r2SCAN+rVV10 gives tetragonal (P42/nmc) Hf0.5Zr0.5O2:Sc,H with Sc at a cation-site fraction of 6.25% and H at an anion-site fraction of 3.12% (stress-free, Hf15Zr15Sc2O62H2 SQS supercell, one configuration) (remark: not checked against measurements) a shortest axis of the pseudocubic unit cell of 5.058 angstrom, an intermediate pseudocubic lattice parameter of 5.058 angstrom and a longest pseudocubic lattice parameter of 5.176 angstrom.